Compound	System	Functional	Remark	Interaction potential at an internuclear distance of 1.2 Å [eV]	Interaction potential at an internuclear distance of 1.3 Å [eV]	Interaction potential at an internuclear distance of 1.4 Å [eV]	Interaction potential at an internuclear distance of 1.5 Å [eV]	Interaction potential at an internuclear distance of 1.6 Å [eV]	Interaction potential at an internuclear distance of 1.8 Å [eV]
an isolated pair of neutral Ca and Mo atoms	lowest electronic state found, relative to the separate atoms	scalar-relativistic ωB97M-V	not checked against measurements	51.08	33.18	21.27	13.47	8.474	3.617